With r2SCAN, we obtain for the asymmetric 93° grain boundary (-1 -1 0)/(4 0 1) in C49 ZrSi2 a V_exc per unit area of 0.34 Å, a shortest Si-Si contact of 2.26 Å, a shortest Si–Zr interatomic distance of 2.63 Å and a shortest Zr-Zr contact of 3.12 Å.
With PBEsol on HSE06 geometries, we obtain for Cr on a lattice site in Si-I (q = -1, S = 3/2, approximately C_3v symmetry) a spin population summed over all Cr atoms of 2.81 electrons and a spin population summed over all Si atoms of 0.19 electrons.